When the reaction W-O + H2S → W-SH + H-O of one molecule with one W-O bond in WO3 glass (at one 1.93 Å bond picked as typical, with the attacked W bonded to 6 O, and the leaving O to 2 W at an angle of 109° to the bond, at the transition state) is calculated with r2SCAN+rVV10 (remark: a learned potential made the glass; its cells are open ones, with large voids; the attacked bond doesn't fully break; a higher saddle may lie on the way), the Bader charge on the attacked W atom is 2.97 e, the QTAIM charge of the leaving O atom is -1.12 e, the net Bader charge on the reacting molecule's S is -0.24 e and the Bader charge on the transferred H atom is 0.48 e.